crystal  symmetry  case  functional  μ_e (AMSET, 300 K, second-best axis) [cm² V⁻¹ s⁻¹]  relative contribution of polar optical phonons to electron scattering in the pure crystal at 300 K [%]  1/τ_POP (electrons, pure crystal, 300 K) [per ps]  electron mobility at n = 10¹⁹ cm⁻³ and 300 K (AMSET) [cm² V⁻¹ s⁻¹]  electrical conductivity at an electron concentration of 10¹⁹ cm⁻³ and 300 K (AMSET) [S/cm]  AMSET power factor at 300 K and optimal electron doping along the most favourable axis [μW/(cm K²)]
calcite LuBO3  #167  temperature: 300, carriers: electrons, doping: 19  DFT-r2SCAN  31  98  111.1  47  76  3.2